## orthorhombic Ir6NiRu (Cmmm), +2.4% equibiaxial strain in (001)
PBEsol results
average volume per atom: 14 Å³ per atom

## cubic Pt7Ni (Fm-3m)
MACE-MPA-0 (machine-learned potential) results
average volume per atom: 15 Å³ per atom